compound & symmetry & case & theory & remark & result \\
\hline
W$_2$MoAl & P4$_2$/mmc & substitutional cadmium impurity at the aluminum site (Cd$_{\mathrm{Al}}$), 1-in-8 replacement & HISS & - & DOS within ~0.4 eV of E$_F$ 0.295 states/eV per atom \\
Zr$_2$Ti$_2$Cr$_3$N$_7$ & R3m & substitutional sulfur impurity at the nitrogen site (S$_{\mathrm{N}}$) (site 4 of 7), with 4.76% sulfur & GGA-PBEsol & - & DOS within ~0.4 eV of E$_F$ 0.423 states/eV per atom; spin polarisation of the electronic states near the Fermi level 13.34 %; total spin magnetic moment of the cell 20.35 μ_B; highest spin magnetic moment among all atomic sites 2.257 μ_B \\
dicalcium cuprate & Immm & substitutional phosphorus impurity at the oxygen site (P$_{\mathrm{O}}$) (next to 2 Cu), 1-in-15 replacement & DFT-LDA & - & DOS within ~0.4 eV of E$_F$ 0.220 states/eV per atom \\
Sb2AsTe2 & C2/m & - & r2SCAN-L & - & DOS within ~0.4 eV of E$_F$ 0.215 states/eV per atom \\
LaTiPO & P4/nmm & substitutional selenium impurity at the phosphorus site (Se$_{\mathrm{P}}$), 1-in-8 replacement & HSE06 hybrid DFT & - & DOS within ~0.4 eV of E$_F$ 0.298 states/eV per atom \\
Hf$_4$ZrN$_4$ & I4/m & substitutional sodium impurity at the hafnium site (Na$_{\mathrm{Hf}}$), 1-in-16 replacement & r2SCAN meta-GGA & - & DOS within ~0.4 eV of E$_F$ 0.347 states/eV per atom \\
Sc$_2$IrAl & Fm$\bar{3}$m & substitutional hafnium impurity at the scandium site (Hf$_{\mathrm{Sc}}$), 1-in-16 replacement & TPSS & - & DOS within ~0.4 eV of E$_F$ 0.444 states/eV per atom \\
HfZnAl$_2$ & P4/mmm & substitutional indium impurity at the zinc site (In$_{\mathrm{Zn}}$), 1-in-8 replacement & GGA-PBEsol & - & DOS within ~0.4 eV of E$_F$ 0.267 states/eV per atom \\
ScFe12 & Immm & neutral Fe vacancy (site 1 of 3), 26-atom cell & GGA-PBEsol & doubtful: it relaxed to a cell whose proportions differ from the given one's by over 8% & DOS within ~0.4 eV of E$_F$ 1.362 states/eV per atom; spin polarisation of the electronic states near the Fermi level 14.76 %; total spin magnetic moment of the cell 39.61 μ_B; highest spin magnetic moment among all atomic sites 2.304 μ_B \\
Ir$_3$Co$_{11}$ & P$\bar{6}$m2 & substitutional gold impurity at the cobalt site (Au$_{\mathrm{Co}}$) (site 5 of 6), with 2.27% gold & GGA-PBEsol & - & DOS within ~0.4 eV of E$_F$ 1.113 states/eV per atom; spin polarisation of the electronic states near the Fermi level -24.82 %; highest spin magnetic moment among all atomic sites 1.712 μ_B \\
L12 Fe$_3$Ge & - & substitutional molybdenum impurity at the germanium site (Mo$_{\mathrm{Ge}}$), 1-in-8 replacement & r2SCAN+rVV10 & doubtful & DOS within ~0.4 eV of E$_F$ 0.585 states/eV per atom; spin polarisation of the electronic states near the Fermi level -14.47 %; highest spin magnetic moment among all atomic sites 2.708 μ_B \\
HfCo$_6$Zn$_5$ & Cmmm & - & HSE06 hybrid DFT & - & DOS within ~0.4 eV of E$_F$ 0.423 states/eV per atom \\